{"compound": "SrMgAl4", "space_group": "P6/mmm, no. 191", "method": "GGA-PBEsol", "lowest q = 0 optical phonon frequency ν_opt (minus sign if imaginary) [cm^-1]": 103.2, "phonon-limited in-plane resistivity ρ_ab at room temperature [μΩ-cm]": 12.99, "phonon-limited resistivity along the c axis at room temperature [μΩ-cm]": 36.01, "EPC constant λ": 0.674, "electron mean free path λ (300 K) [nm]": 6.853}
{"compound": "half-Heusler AuCaBi", "method": "DFT-LDA", "near-Fermi-level density of states (DOS, window half-width ≈ 0.2 eV) [states/eV per atom]": 0.133}
{"compound": "AgCuAl4", "space_group": "P4/mmm, no. 123", "method": "DFT-LDA", "lowest q = 0 optical phonon frequency ν_opt (minus sign if imaginary) [cm^-1]": 130.6}
{"compound": "Pd3Ag2AuO6", "space_group": "P2/m, no. 10", "method": "r2SCAN meta-GGA", "near-Fermi-level density of states (DOS, window half-width ≈ 0.4 eV) [states/eV per atom]": 0.332}
{"compound": "Pt4S2SeOTe4", "space_group": "Cm, no. 8", "method": "HSE12", "near-Fermi-level density of states (DOS, window half-width ≈ 0.4 eV) [states/eV per atom]": 0.123}
{"compound": "Ge", "space_group": "Cmcm, no. 63", "method": "PET-OMAD-S (machine-learned potential)", "VRH shear modulus G [GPa]": 30.61, "Hill-averaged Young's modulus [GPa]": 77.16, "ν_H": 0.261, "empirical Vickers hardness estimate [GPa]": 4.622, "longitudinal sound speed in the polycrystalline material [km/s]": 4.402, "speed of sound (shear waves, polycrystal) [km/s]": 2.505, "expt.": "Ge (Fd-3m): shear modulus 54.5 GPa (isotropic aggregate from single-crystal elastic data), Young's modulus 132 GPa, microindentation hardness 7.644 GPa, transverse speed of sound 3.26 km/s; Ge (cubic, Fd-3m): Poisson's ratio 0.278, longitudinal speed of sound 5.295 km/s (0 K)"}
{"compound": "Ga2AlN3", "space_group": "P3m1, no. 156", "method": "GGA-PBEsol", "lowest q = 0 optical phonon frequency ν_opt (minus sign if imaginary) [cm^-1]": 121.5, "average κ_L at room temperature [W/(m·K)]": 128.4, "basal-plane (⊥ c) lattice thermal conductivity at room temperature [W/(m·K)]": 145.0, "c-axis lattice thermal conductivity at room temperature [W/(m·K)]": 95.13, "direction-averaged lattice contribution to the thermal conductivity at room temperature with every element isotopically pure [W/(m·K)]": 142.3}
{"compound": "KLaO2", "space_group": "R-3m, no. 166", "system": "under 5 GPa pressure", "method": "PBE0@PBE", "computed direct band gap [eV]": 6.031}